Cs3BiV2O8 [P-3m1]; r2SCAN; mean electron mass: 6.70 m_e
Zn(H2PO2)2 [Pmma]; r2SCAN+rVV10; mean electron mass: 0.64 m_e
K4Au3I [R-3m]; r2SCAN; mean electron mass: 0.42 m_e
UHSeBr [R3m]; r2SCAN+rVV10; mean electron mass: 2.60 m_e
Ca3Ti2O7 [Imm2]; r2SCAN; mean electron mass: 0.97 m_e
Li3PmTm2Te6 [C2/m]; r2SCAN+rVV10; mean electron mass: 0.40 m_e
PbPu(BO3)2 [R-3]; r2SCAN; mean electron mass: 31.00 m_e
KNaBi2Ti4O12 [Amm2]; r2SCAN; mean electron mass: 1.20 m_e
potassium iodate [R3c]; r2SCAN; mean electron mass: 0.65 m_e
Ni3V2S8 [Pbam]; r2SCAN; mean electron mass: 1.10 m_e
LiTi(CO3)(PO4) [P2_1]; r2SCAN; mean electron mass: 7.50 m_e
La2Bi2Ti3O12 [I4/mmm]; r2SCAN; mean electron mass: 0.65 m_e
Ba2PrSbO6 [R-3]; r2SCAN; mean electron mass: 0.52 m_e
BaLa2TiN4 [Cmcm]; r2SCAN; mean electron mass: 0.55 m_e
bismuth telluroiodide [P6_3mc]; r2SCAN+rVV10; mean electron mass: 0.39 m_e
PdSCl4 [C2/c]; r2SCAN+rVV10; mean electron mass: 0.98 m_e